DFT results

DFT (LDA) predicts that TaVO5 (Pm) (on the lattice of TaNbO5) has a V-site bond length averaged over the 6 nearest neighbours of 1.963 angstrom.